r2SCAN+U run on barium nickel oxide (BaNiO3) (space group P6_3cm, No. 185), temperature: 300 finished: phonon thermal conductivity in the c direction at 300 K from the BTE with r2SCAN+U force constants = 38.22 W/(m K)
r2SCAN+U run on KTi(HPO4)(PO4) (space group Pc), temperature: 300 finished: phonon thermal conductivity in the c direction at 300 K from the BTE with r2SCAN+U force constants = 1.35 W/(m K)
r2SCAN+U run on yavapaiite-type BaGeP2O8, temperature: 300 finished: phonon thermal conductivity in the c direction at 300 K from the BTE with r2SCAN+U force constants = 2.38 W/(m K)